Relaxed structures from a DFT study of Cu on In's site near the interface of amorphous HfO2 on amorphous In3GaZn2O8

They can include metastable forms and reference structures, such as a clean host or a free molecule. Learned potentials proposed many of the starting structures, and made any amorphous part.

A periodic cell (CuGa10Hf40In29O160Zn20, charge +1, net moment 1 μB), relaxed in r2SCAN:
260
Lattice="11 0 0 0 11 0 0 0 26.6804" pbc="T T T"
O 4.306 5.741 0.337
In 1.748 9.189 0.257
O 4.93 0.081 0.567
O 3.521 8.268 0.744
Cu 9.78 1.656 0.831
Ga 0.719 4.006 0.765
O 10.397 5.311 0.87
Zn 4.918 1.927 1.131
O 0.498 7.644 1.072
O 6.993 5.331 1.413
Zn 6.911 7.391 1.416
O 7.389 9.719 1.432
O 8.867 7.372 1.601
O 0.429 2.485 1.831
In 9.58 9.434 1.774
O 0.697 10.105 1.89
Zn 7.278 0.598 1.993
In 1.792 0.904 2.035
O 1.847 4.955 2.017
In 4.9 9.54 1.978
In 3.651 6.515 2.115
O 9.286 0.488 2.354
Zn 5.879 4.158 2.406
In 8.851 5.242 2.358
Ga 0.733 6.412 2.435
O 3.456 2.15 2.454
O 6.37 2.318 2.486
O 5.398 7.614 2.76
O 9.115 3.244 2.927
O 3.104 10.387 2.957
Zn 2.984 3.801 3.326
O 2.117 7.282 3.332
O 4.563 5.025 3.469
O 5.806 10.779 3.495
O 10.471 5.944 3.671
In 1.529 9.201 3.713
Zn 4.22 0.845 3.826
O 10.225 9.129 3.879
Zn 7.673 2.415 3.952
In 10.953 3.398 3.993
O 0.711 1.294 4.22
O 7.861 5.653 4.274
In 9.945 0.181 4.45
In 5.762 6.59 4.665
In 9.207 7.416 4.657
O 1.817 3.925 4.837
O 8.021 0.715 4.934
O 7.249 8.112 4.925
In 6.624 9.992 5.266
O 3.498 1.393 5.478
O 7.06 3.107 5.711
O 9.817 3.693 5.706
O 3.846 6.926 5.685
O 1.837 9.28 5.76
Ga 8.124 4.65 5.855
In 1.537 1.224 6.21
In 2.611 5.287 6.206
O 4.728 9.749 6.297
O 6.268 5.479 6.382
O 10.662 0.095 6.486
O 9.899 7.951 6.54
Ga 3.36 8.491 6.527
Ga 4.252 0.447 6.883
Zn 5.513 3.608 6.862
In 7.652 1.431 6.97
Zn 0.294 9.216 6.952
O 7.42 10.374 7.183
O 5.563 1.616 7.404
O 3.838 4.239 7.489
O 8.78 5.345 7.469
O 1.044 5.549 7.495
In 10.585 4.013 7.697
O 2.728 0.335 7.884
O 0.859 2.288 7.929
Ga 9.143 7.086 7.934
O 9.086 2.339 8.106
Zn 6.393 6.069 8.188
O 2.87 8.109 8.271
In 10.347 0.608 8.559
O 7.533 7.583 8.747
O 6.33 4.09 8.806
O 0.503 9.781 8.842
Zn 1.481 6.759 8.981
In 7.025 9.7 9.085
Zn 2.145 1.948 9.345
O 10.414 7.04 9.276
Zn 5.414 1.328 9.416
In 2.65 9.819 9.5
In 4.319 4.48 9.566
O 4.968 10.398 9.587
O 7.281 1.202 9.696
O 9.061 10.051 9.716
In 8.015 3.373 9.754
O 10.049 4.262 9.802
O 5.285 6.439 9.83
O 3.988 2.461 9.884
O 2.654 5.66 10.237
Ga 10.519 8.822 10.245
O 10.452 1.209 10.534
O 2.318 0.467 10.726
O 1.333 8.032 10.696
Ga 9.809 5.932 10.779
In 7.018 7.088 11.011
In 3.769 7.21 11.105
In 8.533 0.57 11.243
O 1.656 2.963 11.204
O 8.014 5.28 11.17
O 6.657 9.123 11.167
O 9.177 7.687 11.328
In 10.605 3.056 11.591
O 3.547 9.17 11.594
Ga 5.151 10.144 11.563
O 8.497 2.702 11.758
Zn 0.79 0.413 11.862
In 3.574 1.937 11.93
O 4.065 4.088 12.09
In 2.038 4.798 12.114
O 10.828 9.716 12.08
O 5.437 0.903 12.233
O 10.877 5.253 12.176
O 5.403 6.779 12.543
In 1.354 8.352 12.781
Zn 8.049 4.223 12.899
In 9.15 8.809 13.106
O 8.105 10.727 13.058
O 10.794 1.514 13.162
O 2.595 6.599 13.185
Ga 4.994 5.117 13.265
O 2.58 0.977 13.537
O 5.216 9.868 13.679
O 6.399 4.095 13.798
O 10.719 7.508 13.872
O 1.22 3.915 13.958
Zn 5.877 8.059 13.992
O 7.732 7.711 14.062
Hf 6.362 0.434 14.232
Zn 3.385 10.367 14.337
O 9.21 4.579 14.406
Hf 10.98 5.591 14.381
Zn 9.757 0.692 14.655
Hf 1.194 2.014 14.691
O 2.242 8.778 14.672
O 4.322 5.306 15.002
O 5.186 1.932 15.091
Hf 3.14 7.002 15.349
O 8.076 0.416 15.419
O 0.477 10.957 15.385
O 10.394 2.416 15.634
Zn 8.293 6.736 15.568
O 4.902 7.985 15.675
Hf 5.809 3.898 15.772
O 1.49 5.916 15.828
O 2.448 2.371 16.227
O 5.851 10.774 16.188
O 9.997 5.962 16.254
O 3.11 10.728 16.287
O 7.47 2.796 16.379
Hf 9.225 3.883 16.435
O 6.978 5.436 16.374
Hf 1.364 9.743 16.681
Hf 4.344 1.204 16.862
O 7.644 7.946 17.052
Hf 5.816 8.943 17.208
Hf 7.792 0.918 17.337
O 4.642 3.404 17.345
O 2.499 7.837 17.279
O 10.804 8.296 17.38
O 0.141 4.092 17.563
Hf 0.657 6.429 17.653
O 9.487 10.688 17.678
Hf 2.03 3.317 17.915
O 9.256 2.088 18.232
O 8.632 4.654 18.22
O 5.946 1.278 18.331
Hf 7.077 6.029 18.346
Hf 9.045 8.81 18.345
O 5.313 7.392 18.431
O 4.498 9.908 18.529
O 7.229 10.03 18.529
O 1.293 10.672 18.484
O 3.363 1.876 18.686
O 2.187 5.184 18.71
O 0.899 2.144 19.132
Hf 10.492 0.564 19.243
O 5.979 4.817 19.333
Hf 10.066 3.675 19.428
Hf 3.616 8.154 19.386
Hf 5.239 3.002 19.455
O 10.694 5.864 19.492
O 8.354 7.182 19.49
O 1.501 7.72 19.743
O 10.012 9.479 20.014
Hf 5.903 10.708 20.046
Hf 2.502 0.684 20.115
O 6.828 2.441 20.514
Hf 1.541 5.774 20.64
O 4.516 1.036 20.747
O 9.824 1.946 20.702
O 8.717 4.488 20.72
O 3.634 6.567 20.652
O 2.725 9.715 20.746
O 5.088 9.042 20.921
O 0.633 0.184 21.023
O 0.487 3.992 21.047
O 4.281 3.684 21.147
Hf 9.311 6.327 21.133
Hf 0.719 9.069 21.192
O 7.346 10.656 21.387
O 2.295 1.916 21.755
O 0.116 6.97 21.878
Hf 7.517 3.464 22.008
Hf 0.301 2.154 22.105
O 8.047 7.585 22.089
Hf 4.403 5.489 22.224
O 6.417 5.173 22.394
O 2.269 5.621 22.535
Hf 3.915 9.14 22.612
Hf 8.221 9.5 22.642
Hf 4.159 2.15 22.675
O 1.973 8.557 22.827
O 10.237 9.376 22.805
O 8.873 5.327 23.068
O 4.231 0.039 23.153
O 6.216 2.321 23.259
O 8.951 2.566 23.269
O 4.791 7.363 23.27
O 4.052 4.049 23.64
O 0.59 0.656 23.758
O 0.449 3.248 23.836
Hf 7.272 6.553 23.801
Hf 1.351 6.85 23.82
O 7.265 8.628 24.235
O 8.619 10.864 24.261
O 3.216 1.855 24.6
Hf 9.72 4.198 24.562
Hf 7.573 1.696 24.676
Hf 10.526 10.2 24.679
O 10.95 5.876 24.912
O 3.758 9.199 24.874
O 6.161 0.216 25.037
O 5.76 5.806 25.011
O 2.808 6.296 25.047
O 0.599 8.476 25.23
Hf 4.116 0.128 25.298
Hf 1.154 1.874 25.299
O 7.962 3.55 25.386
O 8.426 6.261 25.468
Hf 3.784 4.314 25.603
Hf 4.496 7.374 25.598
Hf 7.333 9.832 26.019
O 10.495 2.982 26.183
O 9.319 9.113 26.213
O 10.81 0.52 26.261
O 2.079 3.525 26.286
Zn 6.714 4.658 26.312
O 5.222 3.197 26.423
Hf 10.048 7.074 26.368
O 2.307 0.264 26.46
O 6.074 8.283 26.537
O 8.067 0.996 26.659

A periodic cell (CuGa10Hf40In29O160Zn20, charge +2), relaxed in r2SCAN:
260
Lattice="11 0 0 0 11 0 0 0 26.6804" pbc="T T T"
O 2.599 0.408 0.015
O 8.018 0.86 0.001
In 1.696 9.232 0.137
O 4.124 5.71 0.348
O 10.118 4.905 0.455
O 5.212 0.044 0.59
Cu 9.649 1.42 0.656
Ga 0.569 3.863 0.846
O 3.447 8.285 0.778
O 0.604 7.317 0.967
O 0.355 2.035 1.116
Zn 4.89 1.881 1.166
O 6.923 5.345 1.413
Zn 6.975 7.419 1.407
O 7.487 9.569 1.471
O 8.956 7.259 1.55
In 9.626 9.376 1.75
O 0.754 9.921 1.935
Zn 7.22 0.482 2.03
In 4.86 9.512 1.953
In 1.799 0.832 2.076
In 3.755 6.551 2.141
O 9.289 0.474 2.254
In 8.829 5.2 2.278
Zn 5.84 4.122 2.4
O 1.342 4.538 2.398
O 3.445 2.123 2.508
O 6.423 2.314 2.486
Ga 0.775 6.359 2.496
O 5.447 7.624 2.786
O 9.282 3.303 2.986
O 3.134 10.346 3.029
O 2.178 7.134 3.371
O 4.516 4.994 3.471
O 5.854 10.743 3.466
Zn 3.05 3.67 3.569
O 10.437 6 3.675
In 1.579 9.094 3.732
Zn 4.275 0.8 3.833
Zn 7.77 2.463 3.906
O 10.213 9.172 3.883
O 0.739 1.508 4.037
In 0.011 3.72 4.107
O 7.867 5.676 4.252
In 10.045 0.284 4.36
In 5.809 6.593 4.689
In 9.197 7.464 4.676
O 8.101 0.738 4.879
O 7.251 8.128 4.984
O 1.899 3.83 5.121
In 6.678 10.029 5.276
O 3.573 1.478 5.442
O 7.119 3.133 5.684
O 3.916 6.951 5.719
O 9.852 3.82 5.79
O 1.866 9.16 5.751
Ga 8.122 4.714 5.877
In 1.595 1.573 6.117
O 4.748 9.821 6.279
O 10.825 0.256 6.386
In 2.702 5.352 6.351
O 6.293 5.484 6.403
O 9.915 8.048 6.541
Ga 3.425 8.523 6.55
Ga 4.266 0.515 6.874
In 7.722 1.475 6.921
Zn 5.562 3.618 6.901
Zn 0.325 9.332 6.903
O 7.489 10.427 7.174
O 5.623 1.636 7.399
O 8.769 5.446 7.497
O 1.069 5.668 7.535
O 3.882 4.229 7.574
In 10.601 4.133 7.756
O 2.736 0.456 7.854
O 0.899 2.423 7.942
Ga 9.158 7.191 7.938
O 9.123 2.373 8.115
Zn 6.47 6.092 8.209
O 2.943 8.161 8.301
In 10.459 0.703 8.52
O 6.377 4.114 8.831
O 7.547 7.665 8.759
O 0.544 9.847 8.805
Zn 1.493 6.847 9.028
In 7.069 9.788 9.093
Zn 2.211 2.02 9.324
O 10.422 7.104 9.288
Zn 5.461 1.376 9.409
In 2.7 9.905 9.459
In 4.379 4.521 9.63
O 4.986 10.45 9.58
O 7.317 1.206 9.722
O 9.116 10.107 9.71
In 8.049 3.39 9.77
O 10.064 4.321 9.825
O 5.334 6.473 9.84
O 4.041 2.497 9.911
Ga 10.545 8.894 10.233
O 2.683 5.724 10.251
O 10.519 1.265 10.523
O 2.345 0.529 10.7
O 1.336 8.083 10.68
Ga 9.818 5.992 10.8
In 7.049 7.156 11.023
In 3.817 7.271 11.09
In 8.612 0.603 11.249
O 1.695 3.016 11.211
O 8.032 5.334 11.191
O 6.682 9.194 11.174
O 9.196 7.748 11.34
In 10.642 3.109 11.603
O 3.554 9.223 11.579
Ga 5.164 10.195 11.563
O 8.537 2.739 11.762
Zn 0.851 0.47 11.877
In 3.602 1.988 11.946
O 4.096 4.143 12.085
In 2.063 4.851 12.129
O 10.877 9.766 12.078
O 5.451 0.947 12.249
O 10.9 5.304 12.181
O 5.424 6.83 12.547
In 1.372 8.379 12.78
Zn 8.052 4.257 12.899
O 10.79 1.53 13.146
In 9.184 8.847 13.126
O 8.169 10.777 13.077
O 2.612 6.642 13.19
Ga 5.021 5.169 13.273
O 2.544 0.982 13.497
O 5.218 9.906 13.677
O 6.406 4.118 13.806
O 10.735 7.539 13.878
O 1.205 3.93 13.954
Zn 5.894 8.105 14.001
O 7.748 7.749 14.066
Hf 6.357 0.471 14.244
Zn 3.382 10.393 14.337
O 9.212 4.603 14.409
Hf 10.979 5.616 14.39
Zn 9.725 0.704 14.624
Hf 1.173 2.022 14.7
O 2.244 8.804 14.675
O 4.321 5.331 15.001
O 5.169 1.952 15.088
O 8.059 0.431 15.433
Hf 3.139 7.028 15.356
O 0.461 10.978 15.374
O 10.365 2.416 15.613
Zn 8.28 6.746 15.566
O 4.901 8.01 15.67
Hf 5.794 3.918 15.78
O 1.483 5.939 15.83
O 2.439 2.379 16.215
O 5.836 10.794 16.193
O 9.982 5.973 16.269
O 3.099 10.751 16.282
O 7.455 2.811 16.385
Hf 9.218 3.887 16.433
O 6.968 5.452 16.38
Hf 1.35 9.762 16.681
Hf 4.332 1.22 16.869
O 7.625 7.951 17.052
Hf 5.802 8.959 17.214
O 4.626 3.41 17.348
O 2.5 7.858 17.278
Hf 7.773 0.928 17.352
O 10.798 8.313 17.362
O 0.126 4.082 17.549
Hf 0.652 6.449 17.659
O 9.469 10.707 17.672
Hf 2.015 3.316 17.909
O 9.234 2.103 18.237
O 8.622 4.666 18.223
O 5.922 1.283 18.344
Hf 7.061 6.059 18.348
Hf 9.034 8.825 18.326
O 5.306 7.395 18.435
O 4.487 9.903 18.537
O 7.212 10.039 18.528
O 1.282 10.683 18.48
O 3.345 1.879 18.693
O 2.177 5.179 18.697
O 0.885 2.149 19.13
Hf 10.477 0.568 19.257
O 5.984 4.81 19.325
Hf 10.066 3.664 19.445
Hf 3.596 8.15 19.387
Hf 5.214 3.002 19.47
O 10.675 5.843 19.476
O 8.358 7.19 19.494
O 1.479 7.7 19.708
O 10.011 9.494 19.968
Hf 2.472 0.701 20.137
Hf 5.873 10.706 20.053
O 6.806 2.449 20.52
Hf 1.523 5.747 20.625
O 9.825 1.941 20.712
O 8.677 4.473 20.702
O 3.615 6.565 20.651
O 2.702 9.71 20.735
O 4.492 1.035 20.766
O 5.057 9.046 20.948
O 0.616 0.171 21.025
O 0.456 3.99 21.065
Hf 9.287 6.296 21.141
Hf 0.69 9.057 21.149
O 4.26 3.685 21.16
O 7.329 10.636 21.375
O 2.261 1.918 21.788
O 0.107 6.926 21.847
Hf 7.486 3.476 22.043
O 8.01 7.527 22.107
Hf 0.258 2.151 22.188
Hf 4.354 5.488 22.242
O 6.36 5.172 22.425
O 2.249 5.561 22.509
Hf 3.854 9.157 22.616
Hf 8.155 9.457 22.636
Hf 4.133 2.147 22.699
O 10.176 9.284 22.687
O 1.911 8.565 22.822
O 8.813 5.224 23.084
O 4.2 0.041 23.191
O 8.92 2.551 23.23
O 6.213 2.292 23.269
O 4.671 7.38 23.301
O 0.533 0.63 23.748
O 4.029 4.031 23.668
Hf 7.238 6.513 23.823
Hf 1.302 6.804 23.768
O 0.39 3.209 23.939
O 7.188 8.595 24.241
O 8.636 10.784 24.251
O 3.173 1.847 24.634
Hf 10.525 10.059 24.57
Hf 7.646 1.663 24.657
Hf 9.658 4.153 24.658
O 10.892 5.828 24.789
O 3.666 9.237 24.948
O 6.199 0.196 24.988
O 2.76 6.25 25.018
O 5.707 5.851 25.055
O 0.548 8.299 25.18
Hf 4.177 0.153 25.333
Hf 1.131 1.661 25.433
O 7.816 3.536 25.382
O 8.397 6.239 25.442
Hf 3.598 4.269 25.603
Hf 4.407 7.361 25.598
O 10.056 2.237 25.744
Hf 7.305 9.777 26.021
O 9.286 9.007 26.172
O 0.28 10.883 26.191
O 1.854 3.552 26.266
Zn 6.568 4.615 26.322
Hf 10.062 7.004 26.288
O 5.05 3.226 26.515
O 5.99 8.285 26.588

A periodic cell (CuGa10Hf40In29O160Zn20, net moment 2 μB), relaxed in r2SCAN:
260
Lattice="11 0 0 0 11 0 0 0 26.6804" pbc="T T T"
O 4.309 5.737 0.327
In 1.751 9.194 0.255
O 4.931 0.079 0.563
O 3.521 8.265 0.736
Cu 9.778 1.663 0.839
Ga 0.723 4.009 0.761
O 10.401 5.313 0.855
Zn 4.932 1.929 1.129
O 0.496 7.651 1.069
O 6.992 5.33 1.411
Zn 6.912 7.393 1.421
O 7.394 9.715 1.432
O 8.869 7.37 1.586
O 0.44 2.486 1.825
In 9.586 9.428 1.773
O 0.702 10.108 1.887
Zn 7.281 0.585 2.022
In 1.795 0.906 2.047
O 1.855 4.96 2.006
In 4.897 9.538 1.976
In 3.657 6.509 2.109
In 8.857 5.241 2.347
O 9.293 0.481 2.352
Zn 5.899 4.158 2.436
Ga 0.741 6.416 2.429
O 3.464 2.151 2.451
O 6.378 2.318 2.481
O 5.394 7.614 2.755
O 9.128 3.231 2.884
O 3.107 10.387 2.956
Zn 2.988 3.801 3.33
O 2.124 7.288 3.317
O 4.563 5.025 3.463
O 5.808 10.777 3.49
O 10.48 5.94 3.659
In 1.531 9.2 3.715
Zn 4.229 0.848 3.826
Zn 7.695 2.43 3.95
O 10.234 9.118 3.874
In 10.948 3.399 3.997
O 0.712 1.288 4.215
O 7.868 5.648 4.247
In 9.948 0.17 4.451
In 5.762 6.598 4.672
In 9.209 7.402 4.656
O 1.813 3.925 4.829
O 8.024 0.708 4.915
O 7.259 8.126 4.867
In 6.631 9.991 5.269
O 3.492 1.374 5.475
O 7.038 3.104 5.679
O 9.792 3.69 5.687
O 3.833 6.917 5.68
O 1.833 9.265 5.761
Ga 8.079 4.66 5.86
In 1.535 1.22 6.213
In 2.596 5.277 6.226
O 4.73 9.731 6.292
O 6.297 5.514 6.366
O 10.665 0.084 6.478
O 9.882 7.951 6.54
Ga 3.357 8.477 6.529
Ga 4.247 0.428 6.884
In 7.63 1.442 6.945
Zn 5.484 3.598 6.869
Zn 0.29 9.203 6.954
O 7.443 10.371 7.176
O 5.56 1.58 7.405
O 3.805 4.233 7.502
O 8.785 5.334 7.468
O 1.005 5.563 7.478
In 10.568 4.009 7.683
O 2.718 0.321 7.877
O 0.847 2.284 7.922
Ga 9.134 7.075 7.935
O 9.068 2.333 8.09
Zn 6.373 6.066 8.176
O 2.865 8.105 8.272
In 10.32 0.598 8.546
O 7.525 7.581 8.745
O 6.324 4.083 8.803
O 0.49 9.775 8.838
Zn 1.468 6.751 8.972
In 7.018 9.702 9.077
Zn 2.13 1.955 9.348
O 10.404 7.037 9.281
Zn 5.406 1.323 9.41
In 2.635 9.818 9.502
In 4.306 4.473 9.554
O 4.956 10.389 9.585
O 7.272 1.193 9.704
O 9.051 10.038 9.715
In 8.007 3.361 9.752
O 10.04 4.251 9.801
O 5.274 6.436 9.822
O 3.981 2.454 9.886
O 2.645 5.662 10.233
Ga 10.507 8.812 10.244
O 10.431 1.209 10.511
O 2.311 0.466 10.73
O 1.336 8.038 10.694
Ga 9.797 5.919 10.777
In 7.01 7.081 10.994
In 3.762 7.214 11.091
In 8.53 0.563 11.243
O 1.651 2.972 11.189
O 8.001 5.27 11.164
O 6.643 9.112 11.159
O 9.162 7.672 11.332
In 10.602 3.039 11.589
O 3.542 9.168 11.607
Ga 5.146 10.142 11.558
Zn 0.763 0.394 11.839
O 8.491 2.696 11.764
In 3.56 1.93 11.93
O 4.056 4.085 12.089
In 2.031 4.802 12.106
O 10.806 9.701 12.069
O 5.431 0.898 12.233
O 10.869 5.252 12.176
O 5.394 6.777 12.537
In 1.355 8.363 12.779
Zn 8.052 4.223 12.896
O 8.077 10.71 13.045
In 9.137 8.804 13.103
O 10.819 1.511 13.152
O 2.582 6.601 13.191
Ga 4.988 5.115 13.258
O 2.609 1.001 13.568
O 5.214 9.864 13.685
O 6.4 4.105 13.796
O 10.72 7.519 13.873
O 1.228 3.936 13.959
Zn 5.873 8.054 13.985
O 7.727 7.711 14.075
Hf 6.367 0.428 14.22
Zn 3.384 10.378 14.338
O 9.203 4.604 14.407
Hf 10.981 5.603 14.375
Zn 9.781 0.717 14.675
Hf 1.183 2.039 14.688
O 2.247 8.78 14.677
O 4.319 5.304 14.998
O 5.202 1.935 15.094
Hf 3.143 7 15.345
O 8.085 0.436 15.405
O 0.485 10.946 15.386
Zn 8.292 6.717 15.567
O 10.429 2.426 15.663
O 4.905 7.982 15.677
Hf 5.817 3.902 15.769
O 1.494 5.921 15.833
O 2.463 2.378 16.229
O 5.864 10.774 16.19
O 10.008 5.962 16.256
O 3.122 10.726 16.298
O 7.485 2.809 16.378
Hf 9.258 3.87 16.421
O 6.95 5.458 16.381
Hf 1.37 9.746 16.675
Hf 4.348 1.212 16.854
O 7.652 7.949 17.052
Hf 5.824 8.942 17.204
Hf 7.796 0.921 17.326
O 4.658 3.41 17.348
O 2.514 7.833 17.292
O 10.81 8.295 17.383
O 0.147 4.112 17.587
Hf 0.657 6.423 17.654
O 9.491 10.689 17.67
Hf 2.03 3.317 17.913
O 8.635 4.654 18.209
O 5.95 1.282 18.328
O 9.246 2.081 18.255
Hf 7.085 6.023 18.348
Hf 9.051 8.812 18.34
O 5.318 7.395 18.434
O 4.505 9.906 18.533
O 7.235 10.033 18.529
O 1.294 10.673 18.486
O 3.367 1.883 18.686
O 2.196 5.184 18.718
O 0.899 2.143 19.132
Hf 10.49 0.567 19.242
O 5.982 4.822 19.348
Hf 10.059 3.676 19.427
Hf 3.613 8.153 19.367
Hf 5.244 3.006 19.451
O 10.693 5.87 19.503
O 8.359 7.187 19.491
O 1.498 7.722 19.746
O 10.013 9.484 20.014
Hf 5.91 10.712 20.042
Hf 2.504 0.683 20.107
O 6.828 2.441 20.519
Hf 1.542 5.776 20.637
O 4.519 1.038 20.744
O 9.828 1.947 20.714
O 8.713 4.494 20.718
O 3.636 6.578 20.652
O 2.731 9.715 20.741
O 5.1 9.05 20.927
O 0.638 0.185 21.022
O 0.488 3.994 21.048
O 4.279 3.686 21.143
Hf 9.314 6.33 21.132
Hf 0.721 9.072 21.188
O 7.353 10.663 21.385
O 2.299 1.917 21.749
O 0.116 6.975 21.885
Hf 7.519 3.466 22.009
Hf 0.308 2.157 22.102
O 8.05 7.59 22.09
Hf 4.406 5.492 22.213
O 6.419 5.176 22.394
O 2.273 5.625 22.533
Hf 3.921 9.143 22.603
Hf 8.221 9.506 22.642
Hf 4.161 2.151 22.668
O 1.975 8.563 22.824
O 10.236 9.382 22.804
O 4.232 0.042 23.15
O 8.873 5.327 23.067
O 6.215 2.326 23.262
O 8.946 2.57 23.277
O 4.793 7.364 23.267
O 4.052 4.053 23.633
O 0.592 0.659 23.758
O 0.447 3.25 23.836
Hf 7.273 6.556 23.799
Hf 1.353 6.856 23.814
O 7.262 8.633 24.234
O 8.618 10.87 24.261
O 3.215 1.857 24.593
Hf 9.72 4.201 24.564
Hf 7.571 1.702 24.684
Hf 10.524 10.206 24.679
O 10.952 5.881 24.904
O 3.763 9.202 24.87
O 6.161 0.218 25.034
O 5.763 5.808 25.007
O 2.809 6.3 25.043
O 0.6 8.48 25.227
Hf 4.116 0.132 25.294
Hf 1.152 1.873 25.301
O 7.963 3.556 25.393
O 8.429 6.267 25.461
Hf 3.785 4.312 25.595
Hf 4.498 7.375 25.592
Hf 7.332 9.837 26.023
O 10.496 2.984 26.183
O 9.318 9.117 26.208
O 10.806 0.522 26.258
O 2.08 3.527 26.278
Zn 6.702 4.656 26.315
O 5.222 3.184 26.402
Hf 10.05 7.079 26.361
O 2.308 0.267 26.455
O 6.075 8.283 26.537
O 8.063 0.999 26.662
